Calculations on ordered CuS0.5Se0.5 [No. 156] with GGA-PBEsol (remark: doubtful: it includes the strain energy of another functional's geometry) yield an enthalpy of formation of -0.1 eV per atom.
Calculations on MgZnO2 [P3m1] with DFT-LDA yield an enthalpy of formation of -2.4 eV per atom.
Calculations on intermetallic AgCuAl2 [No. 25] with PET-MAD-S 1.6 (machine-learned potential) yield an enthalpy of formation of 0.0 eV per atom.
With GGA-PBEsol, we obtain for intermetallic Hf2VCo [No. 123] an enthalpy of formation of -0.1 eV per atom.
Calculations on ordered Na0.5Li0.5Se [No. 164] with LAK (remark: doubtful: it includes the strain energy of another functional's geometry) yield an enthalpy of formation of -1.0 eV per atom.
Calculations on GaVC2 (gallium vanadium carbide) [No. 156] with GGA-PBE yield an enthalpy of formation of 0.4 eV per atom.
With SCAN, we obtain for KScSn2O6 (potassium scandium tin oxide) [No. 38] (remark: doubtful: it includes the strain energy of another functional's geometry) an enthalpy of formation of -2.2 eV per atom.
With PET-OMAD-S (machine-learned potential), we obtain for ZrTa2MoSi8 (zirconium tantalum molybdenum silicide) [No. 21] an enthalpy of formation of -0.6 eV per atom.
With MACE-MPA-0 (machine-learned potential), we obtain for NiAg [P63/mmc] an enthalpy of formation of 0.3 eV per atom.
With DFT-LDA, we obtain for MgSiP2 [No. 33] an enthalpy of formation of -0.4 eV per atom.
Calculations on intermetallic HfScW2Mo2 [No. 44] with DFT-LDA (remark: doubtful: it includes the strain energy of another functional's geometry) yield an enthalpy of formation of -0.1 eV per atom.
With PET-OMAD-S+D3(BJ) (machine-learned potential), we obtain for B3Al4NAs6 [R3m] an enthalpy of formation of -0.1 eV per atom.